Ti3V2O9 (C2/c): calculated and measured properties

Density: calculated: HSE06 4.5 g/cm³; r2SCAN+U 4.45 g/cm³ | lab: 4.48 g/cm³ (schreyerite, calculated from X-ray cell)